Computed values

Within revPBE, ordered In0.5Al0.5N (space group P3m1) is found to have a cell volume per atom of 13.6 Å³ per atom.
Within DFT (PBE), LiKTa2O6 (space group R3) is found to have a heat of formation of -2.65 eV per atom.
Within DFT (r2SCAN), MoSiC2 (space group P-4m2) is found to have a heat of formation of 0.36 eV per atom.
Within DFT (r2SCAN), NaCuCl2 (space group P3m1) is found to have a computed bandgap energy of 1.30 eV.